First-principles data

Task: estimate the HSE result for Si_i in α-As2Se3.
Answer: nearest-neighbor Si-Se distance (charge state +2) 2.28 angstrom and nearest-neighbor Si-Se distance (charge state 0) 2.29 angstrom